Simulation summary

Task: estimate the DFT (PBEsol) result for inverse spinel Mg2TiO4 in Imma, No. 74 (+1.5% biaxial strain in the (001) plane) (remark: doubtful).
Answer: directionally averaged hole effective mass (harmonic mean) 2.691 m_e

Task: estimate the DFT (PBEsol) result for ZrCu4Mg in F-43m, No. 216.
Answer: density of states within about 0.2 eV of the Fermi energy 0.440 states/eV per atom, Hill shear modulus 62.53 GPa, E_Hill 161.8 GPa, second-order elastic constant C11 194.8 GPa, second-order elastic constant C12 99.26 GPa and second-order elastic constant C44 74.87 GPa